DFT (PBEsol) gives P substituting for Se in a sheet of HfSe2 (3.12% P) a thickness t measured between outermost atomic centres of 3.381 Å, an average distance from the dopant site to its 3 nearest neighbors of 2.489 Å and an areal strain based on area per atom of 0.825 %.

DFT (PBEsol) predicts that the cubic TlAs (110) surface [F4̄3m, cubic] (film 13.5 angstroms in thickness) (remark: doubtful: the gap is so narrow that the bands may be crossed or inverted) has a computed min. direct gap of 0.033 eV.

DFT (PBEsol) gives the (10-10) surface of Cr2GaC MAX phase [P63/mmc] (12.3 Å film) an electronic density of states near the Fermi level (within about 0.2 eV) of 0.774 states/eV per atom and a spin polarization near the Fermi level of 14.43 %.

DFT (PBEsol) predicts that tetragonal thallium gallium ditelluride (TlGaTe₂) [I4/mcm, tetragonal] has a formation energy per atom of -0.33 eV per atom.

PET-OMat-S (machine-learned potential) predicts that a Bi_Si center in monoclinic Ge₅Si [P2₁, monoclinic] (1/4 substitution) has a substitutional energy of 0.96 eV.

DFT (r2SCAN) gives Te substituting for As in Mg2AsH [P4/mmm] (1 in 8) an electronic density of states near the Fermi level (within about 0.4 eV) of 0.063 states/eV per atom.

DFT (r2SCAN) predicts that a Ni_Mo center in body-centered cubic molybdenum (1/32 substitution) has an electronic density of states near the Fermi level (within about 0.4 eV) of 0.661 states/eV per atom.

DFT (PBEsol) gives the trigonal Li₂ClBr (112̄0) surface [P3m1, trigonal] (film 4.0 angstroms in thickness) an ionization potential (IP) of 7.47 eV.

DFT (LDA) predicts that C substituting for N (site 4 of 8) in In3Ga4AlN8 [Pm] (12.5% C) has a computed E_LUMO − E_HOMO of 0.000 eV.

DFT (LDA) predicts that an atomically thin sheet of rhombohedral PtTe [R3̄m, rhombohedral] (3L) has an electronic density of states near the Fermi level (within about 0.2 eV) of 0.487 states/eV per atom.

DFT (PBEsol) gives hexagonal AlVC₂ [P6₃mc, hexagonal] a cell volume per atom of 11.6 Å3/atom.

Measurements on AgNbO3 (perovskite) find a band gap of 2.8 eV. hybrid DFT (HSE06) predicts that rhombohedral silver metaniobate (AgNbO₃) [R3̄, rhombohedral] has a computed electronic band gap of 3.80 eV.

DFT (PBE) predicts that the rhombohedral Zr₃Te₂S (101̄0) surface [R32, rhombohedral] (film 3.7 angstroms in thickness) has a γ_surf of 0.84 J/m^2.

DFT (PBE) predicts that a Va_C (q = 0) center in rhombohedral Zr₂CSe [R3̄m, rhombohedral] (calculated in a cell of 28 atoms) has an electronic density of states near the Fermi level (within about 0.4 eV) of 0.460 states/eV per atom.

DFT (PBE) gives FeB-type titanium monosilicide an electronic density of states near the Fermi level (within about 0.2 eV) of 0.286 states/eV per atom.

DFT (PBEsol) gives a Ba_Sr center in hexagonal Sr₆GaN₅ [P6₃/mcm, hexagonal] (1/12 substitution) a cell length a of 6.663 Å, a cell parameter along the c axis of 12.97 Å and a volume change per atom of 1.414 %.

DFT (r2SCAN) gives an Oᵢ (q = 0) center in triclinic NbW₃S₂Se₆ [P1, triclinic] (24-atom cell, chemical potentials of the pure elements) (remark: doubtful: it includes the strain energy of another functional's geometry) a ΔE_f of 0.03 eV.

DFT (PBEsol) predicts that the orthorhombic TiNbO₄ (100) surface [Cmmm, orthorhombic] (film 9.9 angstroms in thickness) has a work function Φ of 4.81 eV.

DFT (PBEsol) predicts that the tetragonal In₂AlSb₃ (100) surface [I4̄m2, tetragonal] (film 4.5 angstroms in thickness) has a γ_surf of 0.43 J/m^2.

SevenNet-l3i5 (machine-learned potential) gives the (11-20) surface of HfZrN2 [P-6m2] (9.5 Å film) a γ_surf of 1.97 J/m^2.

In experiments on Mg0.5Zn0.5O (alloy), the band gap is 4.5 eV (film, metastable solid solution). DFT (PBE) predicts that a Sb_Mg center in trigonal MgZnO₂ [P3m1, trigonal] (biaxial ε_∥ = -1% on (0001), 25% Sb) has a computed widest DOS gap near the Fermi level E_F of 2.154 eV and a computed E_LUMO − E_HOMO of 0.000 eV.

PBE+D3 predicts that monoclinic Cu₃Al [P2₁/m, monoclinic] has an electronic density of states near the Fermi level (within about 0.2 eV) of 0.262 states/eV per atom.

hybrid DFT (HSE06) gives the orthorhombic Sc₄AlInN₆ (010) surface [Cmmm, orthorhombic] (film 20.2 angstroms in thickness) an ionization potential (IP) of 4.43 eV.

DFT (PBE) gives the cubic TaAl₁₂ (001) surface [Im3̄, cubic] (film 11.5 angstroms in thickness) an electronic density of states near the Fermi level (within about 0.2 eV) of 0.424 states/eV per atom.

r²SCAN+D3(BJ) predicts that monoclinic Hg₃BiSbS₂Cl₈ [Cm, monoclinic] has a bulk modulus B of 29 GPa.

MACE-MPA-0 (machine-learned potential) predicts that a Pb_Ga center (site 2 of 2) in orthorhombic Ga₃AlP₄ [Amm2, orthorhombic] (1/12 substitution) has a substitutional energy of 2.07 eV.

When CdTe (F-43m) is measured, the electron affinity is 4.28 eV (p-type). SCAN gives the (11-20) surface of wurtzite CdTe [P63mc] (9.2 Å film) an electron affinity χ of 3.73 eV.

DFT (PBEsol) gives the cubic RhAl₃ (111) surface [Pm3̄m, cubic] (film 6.7 angstroms in thickness) an electronic density of states near the Fermi level (within about 0.2 eV) of 0.422 states/eV per atom.

DFT (LDA) predicts that an atomically thin sheet of monoclinic ZrSnS₄ [C2/m, monoclinic] (1 ML) has an energy of cleavage of 0.26 J/m^2.

DFT (PBEsol) gives the (001) surface of diamond cubic Si [Fd-3m] (14.9 Å film, hydrogen-capped) a nucleus-to-nucleus film thickness excluding hydrogen atoms of 13.52 Å and a minimum pair distance r_min (H atoms omitted) of 2.338 Å.

DFT (r2SCAN) predicts that the rhombohedral Ti₃N₂ (0001) surface [R3̄c, rhombohedral] (film 7.2 angstroms in thickness) has an electronic density of states near the Fermi level (within about 0.2 eV) of 0.742 states/eV per atom.

RPBE gives PbCdSeTe [Cm] a cell volume per atom of 30.7 Å3/atom.